DFT results

trigonal Ba9Bi2S6 (P-31m, trigonal) was studied in r2SCAN+rVV10, where its total magnetic moment per atom equals 0.0 μB/atom.

tetragonal Cu2O8Sr5 (I4/mmm, tetragonal) was studied in r2SCAN+U, where its formation enthalpy equals -2.3 eV/atom.